Computed values

beta-TeO2 (space group Pbca) by r2SCAN+rVV10 -> Te 5s electron count per atom (filled states) 1.4, VBM-referenced center of mass of the occupied Te 5s partial DOS -8.45 eV, Te 5p electron count per atom (filled states) 1.9, VBM-referenced center of mass of the occupied Te 5p partial DOS -4.66 eV, O 2p electron count per atom (filled states) 5.0, VBM-referenced center of mass of the occupied O 2p partial DOS -3.18 eV
U3Fe2C5 (space group I4/mmm) by r2SCAN meta-GGA -> 11 component of the elastic stiffness tensor in Voigt notation 232 GPa, 12 component of the elastic stiffness tensor in Voigt notation 199 GPa, 13 component of the elastic stiffness tensor in Voigt notation 86.1 GPa, 33 component of the elastic stiffness tensor in Voigt notation 370 GPa, 44 component of the elastic stiffness tensor in Voigt notation 82.6 GPa, 66 component of the elastic stiffness tensor in Voigt notation 118 GPa
Li2MgHfS4 (space group I-4m2) by r2SCAN meta-GGA -> distance to the convex hull 51 meV atom⁻¹, energy of cohesion 4.55 eV atom⁻¹, density ρ 4.08 g/cm3, formation energy E_f calculated with spin–orbit coupling (SOC) -1.671 eV atom⁻¹
C13H11CuNO4 (space group Cc) by r2SCAN+rVV10 -> hole effective mass mh* at 14° from [100] 19 mₑ
Y4FeZn (space group C2/c) by r2SCAN meta-GGA (remark: metallic, and in good metals electrons carry most of the heat) -> Pugh's ratio B/G 2.41, compressional wave velocity 3.79 km/s, vt 1.96 km/s, mean sound speed 2.19 km/s, Debye temperature 220 K, lower limit of lattice thermal conductivity 0.49 W m⁻¹ K⁻¹
CsMgNpTe3 (space group Cmcm) by HSE06 hybrid DFT -> calculated minimum direct band gap 1.88 eV
Ca3Cu7Ga2 (space group R-3m) by r2SCAN meta-GGA -> nearest-neighbour bond length d(Cu–Ga) 2.50 Å, shortest Cu–Cu bond length 2.58 Å, nearest-neighbour bond length d(Ca–Cu) 3.03 Å, nearest-neighbour bond length d(Ca–Ga) 3.04 Å
Cs3Hg2CdF9 (space group P-3m1) by HSE06 hybrid DFT -> calculated minimum direct band gap 3.58 eV, calculated band gap with SOC 3.10 eV, calculated minimum direct band gap with spin-orbit coupling 3.47 eV